DFT results

According to hybrid DFT (HSE06), the neutral point defect Va_Cd in Pb2CdTe3 in P-3m1 (24-atom supercell, referenced to the pure elements) (remark: doubtful: it includes the strain energy of another functional's geometry) has an energy of formation of 2.09 eV.